Simulation summary

| formula | case | functional | remark | Si 2p3/2 binding energy (referenced to the vacuum level of the adsorbate-free surface, calibrated to one measured line) [eV] | Si 2p3/2 BE shift from the substrate signal [eV] | initial-state Si 2p3/2 chemical shift referenced to the substrate signal [eV] | final-state contribution to the Si 2p3/2 core-level shift relative to the substrate peak [eV] |
|---|---|---|---|---|---|---|---|
| clean (10-10) surface of β-Si3N4 | surface Si atom (bonded to 3 N, and to Cl of the adsorbate; 0.4 Å above the adsorbate-free surface's top heavy atom) beside reacted BCl3 (split into BCl2 (on N) and Cl (on Si)), surface coverage 0.76 nm⁻² | r²SCAN ΔSCF on r²SCAN+rVV10 geometries | its lab check passed, but had no case like this; other products may be lower | 107.99 | 0.60 | 0.48 | 0.12 |